First-principles data

[DFT (r2SCAN)] platinum [No. 225], Cl_{i} center, Cl at its preferred site, with 4 Pt in its coordination shell (remark: run without spin, though r2SCAN would give the crystal moments): vibrational energy ħω of Cl in the fixed host (lowest of three modes) = 50 meV, vibrational energy ħω of Cl in the fixed host (middle of three modes) = 50 meV, vibrational energy ħω of Cl in the fixed host (highest of three modes) = 50 meV
[DFT (r2SCAN)] RuAl [Pm-3m], Cl trapped at a vacancy of Al, Cl next to 8 Ru and 6 Al: vibrational energy ħω of Cl in the fixed host (lowest of three modes) = 20 meV, vibrational energy ħω of Cl in the fixed host (middle of three modes) = 20 meV, vibrational energy ħω of Cl in the fixed host (highest of three modes) = 20 meV
[DFT (r2SCAN)] platinum dialuminide [No. 225], Cl_{i} center, other low-energy Cl position, neighbors Al ×2 and Pt ×2, 1.57 Å to the nearest regular Al lattice site, off-site host Al: vibrational energy ħω of Cl in the fixed host (lowest of three modes) = 14 meV, vibrational energy ħω of Cl in the fixed host (middle of three modes) = 33 meV, vibrational energy ħω of Cl in the fixed host (highest of three modes) = 39 meV